1. SiGeS4 [I-4, no. 82], -3% biaxial strain in the (100) plane, other dimensions held: MS1 electron effective mass m* 0.85 m_0
2. InCo2Mg [P4/mmm, no. 123]: PBEsol mass density 7.716 g cm⁻³, mean distance to the closest neighbouring atom 2.619 Å, lattice parameter a 4.245 Å, lattice parameter c 3.069 Å, ⟨d⟩ from the In site to its 14 NNs 2.793 Å
3. PtRhNiAl3 [Cmmm]: PBEsol cell volume per atom 13.1 Å³ per atom
4. NbTa2S6 [P-31m, no. 162]: MS0 (remark: doubtful: it includes the strain energy of another functional's geometry) formation energy from the elements -0.99 eV per atom